## IrB3 in P-6m2, (11-20) slab, 8.7 Å thick film
LDA results
remark: doubtful: it includes the strain energy of another functional's geometry
surface energy σ: 2.35 J m-2

## PdCu5Zn6 in Cmmm, (0 1 0) slab, 17.2 Å thick film
r2SCAN results
surface energy σ: 1.49 J m-2

## TiTaB3 in Cmcm, (001) surface, 10.7 Å film
r2SCAN results
surface energy σ: 3.82 J m-2

## Al2GeS in I-42d, (1 1 0) slab, 9.9 Å thick film
r2SCAN results
surface energy σ: 0.77 J m-2

## CrN in I4/m, (101) surface, 8.5 Å film
PBEsol results
surface energy σ: 1.71 J m-2

## SrBe2N2 in I4/mcm, (1 0 1) slab, 8.9 Å thick film
SG4 results
surface energy σ: 1.35 J m-2

## Ba5P4 in Cmce, (0 0 1) slab, 16.7 Å thick film
PET-OMat-S (machine-learned potential) results
surface energy σ: 0.33 J m-2

## RuIr3 in Pm-3m, (1 1 1) slab, 6.6 Å thick film
PBEsol results
surface energy σ: 2.74 J m-2

## TlCdInBr6 in P312, (11-20) surface, 14.0 Å film
HSE06 results
surface energy σ: 0.08 J m-2

## KBS2 in R-3c, (11-20) slab, 7.8 Å thick film
BEEF-vdW results
remark: doubtful: it includes the strain energy of another functional's geometry
surface energy σ: 0.30 J m-2

## PtCu3 in P63/mmc, (0001) surface, 8.4 Å film
PBEsol results
surface energy σ: 1.69 J m-2

## NaAlSe2 in I-42d, (110) surface, 11.7 Å film
HSE06 results
surface energy σ: 0.44 J m-2

## ordered Sn0.25Ge0.75 in R-3, (11-20) slab, 5.2 Å thick film
MACE-MPA-0 (machine-learned potential) results
surface energy σ: 0.50 J m-2

## NiCu6 in C2/m, (0 0 1) slab, 15.0 Å thick film
r2SCAN results
remark: doubtful: it includes the strain energy of another functional's geometry
surface energy σ: 1.85 J m-2

## Gd2CoAl4Ge2 in I4/mmm, (001) surface, 9.7 Å film
HSE12s results
remark: doubtful: it includes the strain energy of another functional's geometry
surface energy σ: 0.95 J m-2

## LaRuFeP2 in I-4m2, (1 0 0) slab, 5.9 Å thick film
MACE-MPA-0 (machine-learned potential) results
surface energy σ: 1.49 J m-2

## MgLaNO in Pca21, (1 0 0) slab, 11.4 Å thick film
r2SCAN+D3(BJ)-ATM results
surface energy σ: 1.01 J m-2

## Cu2Ru3O8 in C2/m, (1 0 0) slab, 9.4 Å thick film
LDA results
remark: doubtful: it includes the strain energy of another functional's geometry
surface energy σ: 0.61 J m-2

## LaFeSi2 in Cmcm, (1 0 0) slab, 4.1 Å thick film
optB88-vdW results
remark: doubtful: it includes the strain energy of another functional's geometry
surface energy σ: 1.73 J m-2

## MgLu2TiO6 in R-3, (11-20) surface, 10.9 Å film
r2SCAN results
surface energy σ: 1.23 J m-2

## PdAuAl4 in P4/mmm, (1 0 1) slab, 6.9 Å thick film
MACE-MPA-0 (machine-learned potential) results
surface energy σ: 0.93 J m-2

## CuSn2 in Pnma, (0 0 1) slab, 11.7 Å thick film
HISS+SOC results
remark: doubtful: it includes the strain energy of another functional's geometry
surface energy σ: 0.47 J m-2

## Cs2SiH2F4 in C2/m, (0 1 0) slab, 11.8 Å thick film
PBEsol results
surface energy σ: 0.34 J m-2

## CaCu2Si in R-3m, (10-10) slab, 3.5 Å thick film
r2SCAN results
surface energy σ: 1.35 J m-2

## W3Si4 in I4/mmm, (1 0 0) slab, 7.9 Å thick film
r2SCAN results
surface energy σ: 3.04 J m-2

## Sc4NiCu3 in P4/mmm, (110) surface, 9.0 Å film
PET-OMat-S (machine-learned potential) results
surface energy σ: 1.11 J m-2

## Pt8Ge in I4/mmm, (0 0 1) slab, 7.9 Å thick film
PBEsol results
surface energy σ: 1.97 J m-2

## TiTa2Ge3Si3 in C2, (001) surface, 20.0 Å film
PET-OMat-S (machine-learned potential) results
surface energy σ: 1.74 J m-2

## AgCu in P4/mmm, (1 1 0) slab, 4.1 Å thick film
HSE06 results
remark: doubtful: it includes the strain energy of another functional's geometry
surface energy σ: 1.02 J m-2

## Ti3Co2 in P4/mmm, (110) surface, 6.2 Å film
PBEsol results
surface energy σ: 2.02 J m-2

## CoPt2Ni in R-3m, (11-20) surface, 8.0 Å film
r2SCAN results
surface energy σ: 2.18 J m-2

## La2AlSi in Pmc21, (0 1 0) slab, 18.2 Å thick film
HISS+SOC results
remark: doubtful: it includes the strain energy of another functional's geometry
surface energy σ: 1.19 J m-2